{"compound": "orthorhombic YRhIr2B2", "space_group": "No. 65", "method": "r2SCAN", "calculated energy gap [eV]": 0.00}
{"compound": "orthorhombic IrSbSe", "space_group": "No. 29", "method": "HSE06", "calculated energy gap [eV]": 1.55}
{"compound": "orthorhombic Li3NdMg2Pt3", "space_group": "No. 38", "method": "r2SCAN", "mean atomic volume [A^3/atom]": 17.8}
{"compound": "tetragonal NaMn2SbTe", "space_group": "No. 129", "method": "r2SCAN+rVV10", "volumetric mass density [g cm⁻³]": 4.88, "energy relative to competing phases [meV/atom]": 45, "cohesive energy [eV atom⁻¹]": 3.19}
{"compound": "monoclinic Ag2VO4", "space_group": "No. 12", "method": "r2SCAN", "mean atomic volume [A^3/atom]": 13.6}
{"compound": "monoclinic BiNiReO6", "space_group": "No. 4", "method": "r2SCAN+U", "volumetric mass density [g cm⁻³]": 6.82, "energy relative to competing phases [meV/atom]": 52}
{"compound": "Ca2Sc2S5", "space_group": "C2/m", "method": "PBE", "calculated energy gap [eV]": 1.64}
{"compound": "Cs2NaSe2", "space_group": "I4/mmm", "method": "PBE", "magnetic moment per atom [μB per atom]": 0.00}
{"compound": "orthorhombic CuCo4GaSe6", "space_group": "No. 21", "method": "r2SCAN", "volumetric mass density [g cm⁻³]": 5.47, "energy relative to competing phases [meV/atom]": 5, "cohesive energy [eV atom⁻¹]": 3.80}
{"compound": "monoclinic MnSO4·H2O", "space_group": "No. 15", "system": "transition: Néel", "method": "r2SCAN+U fit to orders, Monte Carlo", "antiferromagnetic ordering temperature T_N by total-energy mapping [K]": 15, "lab value": "Néel temperature 16 K (magnetic susceptibility)"}
{"compound": "mullite-type Bi2Fe2Al2O9", "method": "r2SCAN+U", "mean atomic volume [A^3/atom]": 13.0}
{"compound": "Li4SiS4", "space_group": "Pnma", "method": "r2SCAN", "heat of formation [eV atom⁻¹]": -1.34}
{"compound": "Cs2V2O5", "space_group": "C2/m", "method": "r2SCAN", "magnetic moment per atom [μB per atom]": 0.00}
{"compound": "Ni5O4(AsO4)2", "space_group": "C2", "method": "r2SCAN+U", "mean atomic volume [A^3/atom]": 10.6}
{"compound": "NaTcO3", "space_group": "Pnma", "method": "PBEsol", "magnetic moment per atom [μB per atom]": 0.00}
{"compound": "monoclinic Sc3Ti3Al2Ge2", "space_group": "No. 11", "method": "PBE", "largest local moment [μ_B]": 0.42, "saturation magnetisation μ_0M_s [T]": 0.00, "magnitude of the spin polarisation P at the Fermi energy [%]": 0.0, "magnetic energy difference ΔE = E_other − E_FM (lowest-energy other order) [meV per magnetic atom]": -8}